Simulation summary

Task: estimate the HSE06 result for GaAl2BAs4 (space group R3m).
Answer: calculated widest gap near the Fermi level 0.934 eV and calculated gap between filled and empty levels 0.934 eV

Q: What does r2SCAN give for platinum substituting for silver in AgBa5 (space group P4/mmm) (1/4 substitution)?
A: The substitution energy is -1.14 eV.